Simulation summary

Calculations on a neutral Ni antisite on the Al site (next to 10 Al and 2 Ni) in nickel trialuminide in Pmmm, #47 (32-atom cell, Ni-rich growth conditions) with r2SCAN (remark: doubtful) yield an E_f of -1.70 eV.

Calculations on a slab cut parallel to the (11-20) plane of Ba3Au (thickness ~14 Å, Ag replacing the outermost Au atoms) with PBEsol yield an average nearest-neighbor distance ⟨dNN⟩ of 3.464 Å, a vertical height h between the lowest and highest atoms of 12.03 Å and a dNN between a substituted site and the rest of the film of 3.267 Å.